Simulation summary

Formula	Symmetry	System	observed	Functional	Remark	Static permittivity
AlCd2LiS4	I-42m, #121	-	-	DFT (PBEsol)	-	8.3
TaLiNaCsS4	I-4, #82	at a pressure of 2 GPa	-	r2SCAN meta-GGA	-	7.2
TaGa2SbO8	Cmmm, #65	-	-	DFT (PBEsol)	-	27.6
CdCa2TeO6	R3, #146	-	-	DFT (PBEsol)	-	12.9
Ag2CuC3N3S3	Cm, #8	-	-	DFT (PBEsol)	-	5.8
In2CdSiO6	R-3, #148	-	-	DFT (PBEsol)	-	15.4
BiScKCsSe4	P2/m, #10	-	-	r²SCAN+D3(BJ)	-	19.6
TeO2	Fdd2	+1% biaxial strain in the (001) plane	unstrained TeO2 (P41212): static permittivity 23.4 (single crystal, 298 K)	r2SCAN meta-GGA	-	18.6
CsIO3	R3m, #160	-	-	DFT (PBEsol)	-	7.3
AlInCuLiTe4	I-4, #82	+3% [110] uniaxial strain, lateral dimensions fixed	-	r2SCAN meta-GGA	-	10.2
Fr2NaScBr2Cl4	I4/mmm	-	-	r2SCAN meta-GGA	-	7.6
Y3AlIn2O9	Cc	-	-	r2SCAN meta-GGA	-	12.3
BeK2O2	I4/mmm, #139	-	-	DFT (PBEsol)	-	6.7
AgRb5SOTe	P4mm, #99	-	-	r2SCAN meta-GGA	-	7.7
BiCa2ScO6	R3, #146	+3.38% shear, axes [0001] and [11-20]	-	r2SCAN meta-GGA	-	16.4
Rb2Cs2OI2	I4/mmm, #139	-	-	DFT (PBEsol)	doubtful	7.6
CsLi2F3	I4/mmm	-	-	DFT (PBEsol)	-	11.9
Mg2CaSeS2	Immm, #71	-	-	DFT (PBEsol)	-	28.3
SnRb2TeO6	R3, #146	at the lattice parameters of K2SnTeO6	-	r2SCAN meta-GGA	-	6.7
BeRbK3Sb2	R3m, #160	-	-	r²SCAN+D3(BJ)	-	7.4
Au2SrBa3O4I2	Cm, #8	-	-	DFT (PBEsol)	-	9.1
ZrBa6Se2S6	Fm-3m, #225	-	-	r2SCAN meta-GGA	-	13.8
CsI2Cl	R-3m	-	-	DFT (PBEsol)	-	11.1
CsAcTeSe	R3m	+1% uniaxial strain along [11-20]	-	DFT (PBEsol)	-	12.1